crystal; system; method; remark; result
bare (111)-oriented nickel surface; ordered monolayer of the phosphonic acid C10H6F17O3P (R-PO(OH)2 → RPO3H* + ½ H2, R = 1H,1H,2H,2H-perfluorodecyl), 1-molecule cell, 2.75 molecules/nm²; rev-vdW-DF2; "this kind of calculation missed its lab check; such changes were mostly too negative"; overlayer-induced change in work function ΔW -0.03 eV
3C-SiC (F-43m) with O on 1.56% of the Si sites (7.6×10²⁰ cm⁻³); periodic array of neutral dopants, at the undoped r2SCAN lattice, site symmetry mm2, no spin-orbit coupling; LAK on r2SCAN geometries; "not checked against measurements; other states lie between the host-like edges"; calculated E_g(doped) − E_g(undoped), taken between host-like band edges 0.071 eV